Calculated properties

Ge5Si3 (P3m1), -0.5% uniaxial strain along [11-20] by HSE06 (remark: doubtful: the step to a band edge, which was taken from another method's bands, may not hold here) => theoretical band gap 0.84 eV
geversite (PtSb2) by LDA (VWN) => theoretical band gap 0.00 eV [lab value: band gap = 0.11 eV (pyrite, little temperature dependence up to room temperature)]